{"compound": "monoclinic HfO2", "space_group": "P21/c", "system": "F on O's site next to La on Hf's site, in its lowest form at each charge", "method": "HSE06 hybrid DFT", "remark": "the supercell may bias an open shell's anisotropy; not checked against measurements", "lowest principal value of the defect elastic dipole, q = +1, Fermi energy at the valence-band maximum (expansion positive) [eV]": 11.2, "middle eigenvalue of the elastic dipole tensor, charge state +1, E_F at the valence band maximum (positive for lattice expansion) [eV]": 20.9, "largest eigenvalue of the defect force-dipole tensor at charge +1, with the Fermi level at the valence band edge (positive when the defect expands the lattice) [eV]": 26.9}
{"compound": "zinc-blende GaAs", "space_group": "F-43m", "system": "H(i)–Mg(Ga) complex, in its lowest form at each charge", "method": "HSE06 hybrid DFT", "algebraically smallest eigenvalue of P_ij, the elastic dipole tensor, in the 0 charge state (positive if the crystal expands) [eV]": 6.3, "second-largest principal component of the elastic dipole tensor for charge state 0 (positive if the defect expands the lattice) [eV]": 7.9, "highest principal component of the elastic dipole tensor, P_max (charge state 0, positive for expansion of the host) [eV]": 8.0}
{"compound": "beta-Si3N4", "system": "Mg(Si)–C(N) complex, in its lowest form at each charge", "method": "r2SCAN meta-GGA", "remark": "the pair may not be bound; the supercell may bias an open shell's anisotropy; not checked against measurements", "lowest principal value of the defect elastic dipole, q = -2, Fermi energy at the valence-band maximum (expansion positive) [eV]": 15.5, "middle eigenvalue of the elastic dipole tensor, charge state -2, E_F at the valence band maximum (positive for lattice expansion) [eV]": 21.9, "largest eigenvalue of the defect force-dipole tensor at charge -2, with the Fermi level at the valence band edge (positive when the defect expands the lattice) [eV]": 27.8}
{"compound": "wurtzite AlN", "space_group": "P63mc", "system": "Zr(Al)–B(Al) complex, in its lowest form at each charge", "method": "HSE06 hybrid DFT", "remark": "not checked against measurements", "lowest principal value of the defect elastic dipole, q = -1, Fermi energy at the valence-band maximum (expansion positive) [eV]": -4.2, "middle eigenvalue of the elastic dipole tensor, charge state -1, E_F at the valence band maximum (positive for lattice expansion) [eV]": 5.0, "largest eigenvalue of the defect force-dipole tensor at charge -1, with the Fermi level at the valence band edge (positive when the defect expands the lattice) [eV]": 19.4}
{"compound": "hafnon (HfSiO4)", "system": "Y(Hf)–P(Si) complex, in its lowest form at each charge", "method": "DD-r2SCAN", "remark": "the supercell may bias an open shell's anisotropy; not checked against measurements", "lowest principal value of the defect elastic dipole, q = +1, Fermi energy at the valence-band maximum (expansion positive) [eV]": 6.7, "middle eigenvalue of the elastic dipole tensor, charge state +1, E_F at the valence band maximum (positive for lattice expansion) [eV]": 11.3, "largest eigenvalue of the defect force-dipole tensor at charge +1, with the Fermi level at the valence band edge (positive when the defect expands the lattice) [eV]": 17.1}
{"compound": "C-type Y2O3", "system": "Zr(Y)–Zr(Y) complex, in its lowest form at each charge", "method": "r2SCAN meta-GGA", "remark": "the pair may not be bound; not checked against measurements", "lowest principal value of the defect elastic dipole, q = +2, Fermi energy at the valence-band maximum (expansion positive) [eV]": -14.2, "middle eigenvalue of the elastic dipole tensor, charge state +2, E_F at the valence band maximum (positive for lattice expansion) [eV]": -12.6, "largest eigenvalue of the defect force-dipole tensor at charge +2, with the Fermi level at the valence band edge (positive when the defect expands the lattice) [eV]": -11.1}
{"compound": "4H-SiC", "space_group": "P63mc", "system": "Sc(Si)–P(C) complex, in its lowest form at each charge", "method": "r2SCAN meta-GGA", "remark": "not checked against measurements", "algebraically smallest eigenvalue of P_ij, the elastic dipole tensor, in the 0 charge state (positive if the crystal expands) [eV]": 16.0, "second-largest principal component of the elastic dipole tensor for charge state 0 (positive if the defect expands the lattice) [eV]": 35.5, "highest principal component of the elastic dipole tensor, P_max (charge state 0, positive for expansion of the host) [eV]": 35.5}
{"compound": "Si2N2O", "space_group": "Cmc21", "system": "Al on Si's site next to B on Si's site, in its lowest form at each charge", "method": "r2SCAN meta-GGA", "remark": "the supercell may bias an open shell's anisotropy; not checked against measurements", "algebraically smallest eigenvalue of P_ij, the elastic dipole tensor, in the 0 charge state (positive if the crystal expands) [eV]": -4.4, "second-largest principal component of the elastic dipole tensor for charge state 0 (positive if the defect expands the lattice) [eV]": -0.5, "highest principal component of the elastic dipole tensor, P_max (charge state 0, positive for expansion of the host) [eV]": 0.3}
{"compound": "theta-Al2O3", "system": "Si(Al)–Hf(Al) complex, in its lowest form at each charge", "method": "HSE06 hybrid DFT", "remark": "not checked against measurements", "lowest principal value of the defect elastic dipole, q = -2, Fermi energy at the valence-band maximum (expansion positive) [eV]": 13.9, "middle eigenvalue of the elastic dipole tensor, charge state -2, E_F at the valence band maximum (positive for lattice expansion) [eV]": 16.6, "largest eigenvalue of the defect force-dipole tensor at charge -2, with the Fermi level at the valence band edge (positive when the defect expands the lattice) [eV]": 32.8}
{"compound": "HfZrO4", "space_group": "Pc", "system": "H(i)–La(Zr) complex, an ordered alloy, in its lowest form at each charge", "method": "HSE06 hybrid DFT", "remark": "not checked against measurements", "lowest principal value of the defect elastic dipole, q = -2, Fermi energy at the valence-band maximum (expansion positive) [eV]": 13.0, "middle eigenvalue of the elastic dipole tensor, charge state -2, E_F at the valence band maximum (positive for lattice expansion) [eV]": 18.3, "largest eigenvalue of the defect force-dipole tensor at charge -2, with the Fermi level at the valence band edge (positive when the defect expands the lattice) [eV]": 31.9}
{"compound": "diamond cubic Si", "space_group": "Fd-3m", "system": "O(i)–S(Si) complex, in its lowest form at each charge", "method": "DD-r2SCAN", "lowest principal value of the defect elastic dipole, q = +2, Fermi energy at the valence-band maximum (expansion positive) [eV]": 1.6, "middle eigenvalue of the elastic dipole tensor, charge state +2, E_F at the valence band maximum (positive for lattice expansion) [eV]": 2.6, "largest eigenvalue of the defect force-dipole tensor at charge +2, with the Fermi level at the valence band edge (positive when the defect expands the lattice) [eV]": 15.9}
{"compound": "fluorite CaF2", "system": "V(Ca)–Ga(Ca) complex, in the lowest form on its migration path", "method": "DFT (PBEsol)", "remark": "a rival form or path lies close; not checked against measurements", "lowest principal value of the defect elastic dipole, q = -1, Fermi energy at the valence-band maximum (expansion positive) [eV]": 3.6, "middle eigenvalue of the elastic dipole tensor, charge state -1, E_F at the valence band maximum (positive for lattice expansion) [eV]": 4.5, "largest eigenvalue of the defect force-dipole tensor at charge -1, with the Fermi level at the valence band edge (positive when the defect expands the lattice) [eV]": 6.8}
{"compound": "alpha-quartz SiO2", "space_group": "P3221", "system": "Li(i)–Sn(Si) complex, in its lowest form at each charge", "method": "HSE06 hybrid DFT", "remark": "not checked against measurements", "lowest principal value of the defect elastic dipole, q = +1, Fermi energy at the valence-band maximum (expansion positive) [eV]": 0.7, "middle eigenvalue of the elastic dipole tensor, charge state +1, E_F at the valence band maximum (positive for lattice expansion) [eV]": 0.7, "largest eigenvalue of the defect force-dipole tensor at charge +1, with the Fermi level at the valence band edge (positive when the defect expands the lattice) [eV]": 7.8}
{"compound": "α-quartz GeO2", "space_group": "P3121", "system": "P on Ge's site next to Y on Ge's site, in its lowest form at each charge", "method": "HSE06 hybrid DFT", "remark": "not checked against measurements", "algebraically smallest eigenvalue of P_ij, the elastic dipole tensor, in the 0 charge state (positive if the crystal expands) [eV]": -1.2, "second-largest principal component of the elastic dipole tensor for charge state 0 (positive if the defect expands the lattice) [eV]": 3.9, "highest principal component of the elastic dipole tensor, P_max (charge state 0, positive for expansion of the host) [eV]": 9.7}
{"compound": "tetragonal ZrSiO4", "space_group": "I41/amd", "system": "Li(i) defect, in the lowest form on its migration path", "method": "DFT (PBEsol)", "remark": "not checked against measurements", "lowest principal value of the defect elastic dipole, q = +1, Fermi energy at the valence-band maximum (expansion positive) [eV]": 2.0, "middle eigenvalue of the elastic dipole tensor, charge state +1, E_F at the valence band maximum (positive for lattice expansion) [eV]": 5.6, "largest eigenvalue of the defect force-dipole tensor at charge +1, with the Fermi level at the valence band edge (positive when the defect expands the lattice) [eV]": 6.9}
{"compound": "wurtzite GaN", "space_group": "P63mc", "system": "As on N's site next to Li on Ga's site, in its lowest form at each charge", "method": "HSEsol", "remark": "not checked against measurements", "lowest principal value of the defect elastic dipole, q = -1, Fermi energy at the valence-band maximum (expansion positive) [eV]": 11.8, "middle eigenvalue of the elastic dipole tensor, charge state -1, E_F at the valence band maximum (positive for lattice expansion) [eV]": 19.9, "largest eigenvalue of the defect force-dipole tensor at charge -1, with the Fermi level at the valence band edge (positive when the defect expands the lattice) [eV]": 19.9}
{"compound": "hexagonal La2O3", "system": "Hf(La)–Hf(La) complex, in its lowest form at each charge", "method": "r2SCAN meta-GGA", "remark": "not checked against measurements", "algebraically smallest eigenvalue of P_ij, the elastic dipole tensor, in the 0 charge state (positive if the crystal expands) [eV]": -16.2, "second-largest principal component of the elastic dipole tensor for charge state 0 (positive if the defect expands the lattice) [eV]": -5.6, "highest principal component of the elastic dipole tensor, P_max (charge state 0, positive for expansion of the host) [eV]": -0.5}
{"compound": "C", "space_group": "Fd-3m", "system": "B on C's site next to Ge on C's site, in its lowest form at each charge", "method": "HSE06 hybrid DFT", "algebraically smallest eigenvalue of P_ij, the elastic dipole tensor, in the 0 charge state (positive if the crystal expands) [eV]": 27.5, "second-largest principal component of the elastic dipole tensor for charge state 0 (positive if the defect expands the lattice) [eV]": 39.5, "highest principal component of the elastic dipole tensor, P_max (charge state 0, positive for expansion of the host) [eV]": 39.5}
{"compound": "zincite (ZnO)", "system": "Se(O) defect, in its lowest form at each charge", "method": "DD-r2SCAN", "remark": "not checked against measurements", "algebraically smallest eigenvalue of P_ij, the elastic dipole tensor, in the 0 charge state (positive if the crystal expands) [eV]": 15.2, "second-largest principal component of the elastic dipole tensor for charge state 0 (positive if the defect expands the lattice) [eV]": 15.2, "highest principal component of the elastic dipole tensor, P_max (charge state 0, positive for expansion of the host) [eV]": 15.5}
{"compound": "rhombohedral perovskite LaAlO3", "system": "Ag(i) defect, in the lowest form on its migration path", "method": "HSE06 hybrid DFT", "remark": "rough, as the host's stress is far from linear; a rival form or path lies close; not checked against measurements", "lowest principal value of the defect elastic dipole, q = +1, Fermi energy at the valence-band maximum (expansion positive) [eV]": 23.6, "middle eigenvalue of the elastic dipole tensor, charge state +1, E_F at the valence band maximum (positive for lattice expansion) [eV]": 27.8, "largest eigenvalue of the defect force-dipole tensor at charge +1, with the Fermi level at the valence band edge (positive when the defect expands the lattice) [eV]": 38.3}
{"compound": "diamond-cubic Ge", "system": "In(Ge)–C(Ge) complex, in its lowest form at each charge", "method": "DD-r2SCAN", "lowest principal value of the defect elastic dipole, q = -1, Fermi energy at the valence-band maximum (expansion positive) [eV]": -7.9, "middle eigenvalue of the elastic dipole tensor, charge state -1, E_F at the valence band maximum (positive for lattice expansion) [eV]": -7.9, "largest eigenvalue of the defect force-dipole tensor at charge -1, with the Fermi level at the valence band edge (positive when the defect expands the lattice) [eV]": -6.1}
{"compound": "rutile SnO2", "space_group": "P42/mnm", "system": "interstitial vanadium (V, which isn't a vacancy), in the lowest form on its migration path", "method": "DFT (PBEsol)", "remark": "the supercell may bias an open shell's anisotropy; not checked against measurements", "lowest principal value of the defect elastic dipole, q = +3, Fermi energy at the valence-band maximum (expansion positive) [eV]": 9.6, "middle eigenvalue of the elastic dipole tensor, charge state +3, E_F at the valence band maximum (positive for lattice expansion) [eV]": 10.2, "largest eigenvalue of the defect force-dipole tensor at charge +3, with the Fermi level at the valence band edge (positive when the defect expands the lattice) [eV]": 19.3}
{"compound": "zinc-blende GaP", "space_group": "F-43m", "system": "interstitial Ni, in the lowest form on its migration path", "method": "DFT (PBEsol)", "remark": "not checked against measurements", "algebraically smallest eigenvalue of P_ij, the elastic dipole tensor, in the 0 charge state (positive if the crystal expands) [eV]": 2.1, "second-largest principal component of the elastic dipole tensor for charge state 0 (positive if the defect expands the lattice) [eV]": 2.1, "highest principal component of the elastic dipole tensor, P_max (charge state 0, positive for expansion of the host) [eV]": 3.9}
{"compound": "zinc-blende ZnTe", "system": "Ni(Zn) defect, in its lowest form at each charge", "method": "DD-r2SCAN", "remark": "not checked against measurements", "lowest principal value of the defect elastic dipole, q = -1, Fermi energy at the valence-band maximum (expansion positive) [eV]": -3.9, "middle eigenvalue of the elastic dipole tensor, charge state -1, E_F at the valence band maximum (positive for lattice expansion) [eV]": -2.1, "largest eigenvalue of the defect force-dipole tensor at charge -1, with the Fermi level at the valence band edge (positive when the defect expands the lattice) [eV]": -2.1}
{"compound": "cubic BN", "space_group": "F-43m", "system": "Si(B)–O(N) complex, in its lowest form at each charge", "method": "r2SCAN meta-GGA", "remark": "the pair may not be bound; not checked against measurements", "lowest principal value of the defect elastic dipole, q = +2, Fermi energy at the valence-band maximum (expansion positive) [eV]": 16.4, "middle eigenvalue of the elastic dipole tensor, charge state +2, E_F at the valence band maximum (positive for lattice expansion) [eV]": 20.9, "largest eigenvalue of the defect force-dipole tensor at charge +2, with the Fermi level at the valence band edge (positive when the defect expands the lattice) [eV]": 20.9}
{"compound": "monoclinic Ga2O3", "system": "Sn(Ga)–Li(Ga) complex, in its lowest form at each charge", "method": "HSE06 hybrid DFT", "remark": "not checked against measurements", "lowest principal value of the defect elastic dipole, q = -1, Fermi energy at the valence-band maximum (expansion positive) [eV]": 9.0, "middle eigenvalue of the elastic dipole tensor, charge state -1, E_F at the valence band maximum (positive for lattice expansion) [eV]": 9.4, "largest eigenvalue of the defect force-dipole tensor at charge -1, with the Fermi level at the valence band edge (positive when the defect expands the lattice) [eV]": 10.8}
{"compound": "zinc-blende InP", "system": "P(In)–N(P) complex, in its lowest form at each charge", "method": "HSE06 hybrid DFT", "remark": "the pair may not be bound", "lowest principal value of the defect elastic dipole, q = +2, Fermi energy at the valence-band maximum (expansion positive) [eV]": -15.6, "middle eigenvalue of the elastic dipole tensor, charge state +2, E_F at the valence band maximum (positive for lattice expansion) [eV]": -14.3, "largest eigenvalue of the defect force-dipole tensor at charge +2, with the Fermi level at the valence band edge (positive when the defect expands the lattice) [eV]": -6.4}